DFT results

hydroxylated α-cristobalite SiO2(101) (single silanols, 4.9 OH/nm²), band of the O-H stretch of OH bonded to B and Hf (mixed with the O-H stretch of weakly hydrogen-bonded OH bonded to Si; one mode per cell) at the reacting site after the step B-O-H* + HfCl4 → B-O-HfCl3* + HCl (earlier: BCl3 binds at O-H and loses Cl as HCl, then H2O replaces the grafted group's Cl with OH, releasing HCl (twice)), A_cell = 1.6 nm² by DFT (PBEsol) (remark: not checked against measurements; the product may have lower forms) => out-of-plane IR intensity per cell 13 km/mol